cleavage of the GeH₂–OH bond in gas-phase GeH₂(OH) | r2SCAN-D4//ωB97X-D3(BJ) (remark: not checked against measurements) | bond dissociation energy at 0 K 3.29 eV
4H-SiC, platinum dopant on a silicon site (Pt_Si), most stable geometry for each charge state | DD-r2SCAN (remark: the spin is unsure; not checked against measurements) | (+1/0) thermodynamic transition level above the valence band edge 1.33 eV | rate of change with pressure of E_T − E_V for the (+1/0) level 5 meV/GPa | pressure derivative of the (+1/0) level depth below the conduction-band minimum -2 meV/GPa
wurtzite GaN [P63mc], Sr on Ga's site, net spin 2 μB at charge +1 and 1 μB at charge 0 | HISS (remark: such values missed their lab check) | reorganization energy in charge state +1, from the optimized geometry of charge state 0 0.71 eV | Huang–Rhys S of the final charge state +1 after a vertical transition at the geometry of charge state 0 21 | effective vibrational quantum ħΩ at charge +1 along the generalized coordinate Q between charge states +1 and 0 30 meV | reorganization energy in charge state 0, from the optimized geometry of charge state +1 0.75 eV | Huang–Rhys S of the final charge state 0 after a vertical transition at the geometry of charge state +1 21 | effective vibrational quantum ħΩ at charge 0 along the generalized coordinate Q between charge states +1 and 0 32 meV
AuTlSb [Pna21], r2SCAN structure, axes c < a < b | r²SCAN (remark: without dispersion, so weakly bound layers or chains may lie too far apart) | Sharvin conductance per unit area through the (111) plane 0.103 ×10¹⁵ S/m²
amorphous 1:3:6 indium-gallium-zinc oxide, O atom (bonded to 1 Ga and 2 Zn at 1.86 to 1.99 Å), undefected host, quenched structure no. 2 | r²SCAN (remark: such values missed their lab check; a learned potential made the glass) | ¹⁷O quadrupolar coupling constant C_Q 4.27 MHz | EFG tensor asymmetry 0.29
hexagonal NiSb | HSE (remark: not checked against measurements) | combined area of the spin-up and spin-down Fermi surfaces 29.0 Å⁻² | v_F (Fermi-surface average) 11.1 ×10⁵ m/s | Fermi-level DOS per atom 0.300 states/(eV atom)
amorphous oxide of Ga and Zn in the atomic ratio 5:1, Zn atom (bonded to 5 O; to 4 O without the defect; 2.72 Å from the defect) at interstitial H (charge -1; as a hydroxyl; nearest metals Ga at 2.6 Å, Zn at 2.7 Å, Ga at 3.1 Å, Ga at 3.2 Å and Ga at 3.3 Å) | HSE06 on r2SCAN geometries (remark: such values missed their lab check; a learned potential made the glass; metals trap two of the electrons, and in HSE06 such forms are almost never as stable as charge +1; includes a lasting rearrangement of the glass) | ⁶⁷Zn quadrupole coupling constant (C_Q) 15.5 MHz
2H-MoS₂, phosphorus dopant on a molybdenum site (P_Mo), dopant-favourable growth limit, (Δμ_P, Δμ_Mo) = (-0.33, -2.66) eV with respect to the elements | r2SCAN+rVV10 with HSE06 band edges (remark: not checked against measurements) | E_form at the VBM (q = +1) 3.09 eV | E_form at the VBM (q = 0) 3.03 eV | E_form at the VBM (q = -1) 3.45 eV | E_form at the VBM (q = -2) 5.05 eV | E_form at the VBM (q = -3) 6.97 eV | defect formation energy at mid-gap 2.71 eV
the gas-phase oxygen transfer Co(CO)3 + N2O → CoO(CO)3 + N2 | ωB97M-V//ωB97X-D3(BJ) (remark: spin-contaminated) | Eckart tunneling factor at the highest transition state (100 °C, doublet path) 1.2 | Eckart tunneling factor at the highest transition state (200 °C, doublet path) 1.1 | Eckart tunneling factor at the highest transition state (300 °C, doublet path) 1.1 | Eckart tunneling factor at the highest transition state (400 °C, doublet path) 1.1
gas-phase reaction Sn(OH) → Sn + OH | a collision-limit estimate on CCSD(T)//PBE0-D3(BJ) (remark: not checked against measurements; spin-orbit coupling is treated only roughly) | log10 of the upper limit to the high-pressure-limit rate constant (s⁻¹) at 200 °C -22.9 | log10 of the upper limit to the high-pressure-limit rate constant (s⁻¹) at 300 °C -16.3 | log10 of the upper limit to the high-pressure-limit rate constant (s⁻¹) at 400 °C -11.7
product complex of the gas-phase ligand exchange TiBr4 + Al(N(CH3)2)3 → Ti(N(CH3)2)Br3 + Al(N(CH3)2)2Br, S = 0 | ωB97X-D3(BJ) | S − ΣS(free reactants) at 298 K, 1 bar -209.2 J/(mol K) | Ti···N separation in the additional bonding contact between the reactants 2.12 Å | Mayer bond order of the additional Ti–N bond between the two reactants 0.68 | Hirshfeld group charge Q of the atoms originating from the first reactant -0.20 e
Na₃B₂₀ [Cmmm, no. 65], crystal structure from r2SCAN, cell edges c, a, b in order of increasing length | LAK | v_F (Fermi-surface average) 6.88 ×10⁵ m/s
amorphous In-Ga-Zn oxide (In:Ga:Zn = 1:2:1), O atom (bonded to 4 Zn; to 3 Zn without the defect; 2.32 Å from the defect) at an O vacancy holding two H (charge 0; as two H on metals; the missing O was bonded to 1 In, 2 Ga and 1 Zn; nearest metals Zn at 1.9 Å, Ga at 2.0 Å, In at 2.2 Å, Ga at 3.0 Å and Ga at 3.2 Å) | r²SCAN (remark: not checked against measurements; a learned potential made the glass; includes a lasting rearrangement of the glass; with the core hole its sign may differ) | O 1s XPS binding energy shift (initial-state approximation) referenced to the mean of all O sites in the defect-free film -0.61 eV | defect-induced initial-state shift in the O 1s binding energy of the same atom 0.11 eV
InLa₂Si₂ [Pbam, no. 55], crystal structure from r2SCAN, cell edges c, a, b in order of increasing length | HSE | resistivity–mean free path product for transport along a, constant-λ approximation 62.6 ×10⁻¹⁶ Ω m² | product of bulk resistivity and electron mean free path for current along b, with constant mean free path 46.7 ×10⁻¹⁶ Ω m² | ρλ along the c axis at constant λ 18.5 ×10⁻¹⁶ Ω m² | resistivity × mean free path (constant MFP, based on direction-averaged conductivity) 32.8 ×10⁻¹⁶ Ω m²
BaZrO₃ with the perovskite structure, fully relaxed, space group I4/mcm, pseudocubic a ≤ b ≤ c, single-domain response at constant strain, 0 K | DFT-LDA | static dielectric constant along a 47.9 | b-axis static k value 48.5 | static dielectric constant along c 44.6
diamond cubic Si [Fd-3m], Ga on Si's site next to a vacancy of Si, charge 0, spin 1/2, about Cs symmetry, nucleus: Si with 4 Si at 2.36 Å, 5.92 Å from the atom with the most spin | r2SCAN on HSE06 geometries (remark: the isotropic part lacks core polarization) | ²⁹Si isotropic hyperfine coupling constant -11.7 MHz | silicon-29 dipolar hyperfine coupling constant (A∥ − A_iso)/2 -1.55 MHz